copper(001) on top of K-terminated potassium magnesium fluoride (001) (cubic perovskite structure); r2SCAN+rVV10 (remark: this method failed a lab check: a work of adhesion's change between two substrates); ideal work of separation: 0.31 J m-2; Wad (capped at 2γ_metal): 0.31 J m-2; contact angle θ: 148 degrees
cubic aluminum arsenide (110) on top of hexagonal silicon nitride (10-10); r2SCAN+rVV10; ideal work of separation: 1.86 J m-2; d_min (film–substrate): 1.85 angstrom; interface dipole: -1.18 eV